Computed values

formula & case & functional & remark & result \\
\hline
AlN & complex formed by an Al vacancy defect and a substitutional Si impurity at the Al site, charge +1, spin 3/2, about C1 symmetry, nucleus: N with 3 Al at 1.87 to 1.89 Å, 3.52 Å from the atom with the most spin, mean of 2 alike & r²SCAN on HSE06 geometries & the ground state is unsure & quadrupole coupling eQVzz/h of ¹⁴N 5.26 MHz; net spin on the atom (in its Voronoi cell) 0.790 electrons \\
GaN & substitutional Re impurity at the Ga site, charge +1, spin 1/2, about Cs symmetry, nucleus: N with 1 Re at 1.93 Å and 3 Ga at 1.98 to 2.00 Å, 1.93 Å from the atom with the most spin, mean of 2 alike & HSE & the sign means little, as η is near 1 & quadrupole coupling eQVzz/h of ¹⁴N 0.31 MHz; field-gradient asymmetry η 0.93 \\
h-BN & complex formed by a substitutional Be impurity at the B site and a B-on-N antisite defect, at the measured lattice, charge 0, spin 1/2, about Cs symmetry, nucleus: N with 3 B at 1.45 to 1.47 Å, 2.51 Å from the atom with the most spin, mean of 2 alike & HSE & the sign means little, as η is near 1 & quadrupole coupling eQVzz/h of ¹⁴N 0.25 MHz; field-gradient asymmetry η 0.92 \\
MgO & complex formed by an O vacancy defect and a substitutional N impurity at the O site, charge +2, spin 1/2, about C2 symmetry, nucleus: N with 6 Mg at 2.07 to 2.22 Å, part of the defect and with the most spin & r²SCAN on HSE06 geometries & - & quadrupole coupling eQVzz/h of ¹⁴N 6.25 MHz; net spin on the atom (in its Voronoi cell) 0.775 electrons \\